optB88-vdW run on W3S4Se2 (Cm) (remark: doubtful: it includes the strain energy of another functional's geometry) finished: E_f = -0.85 eV/atom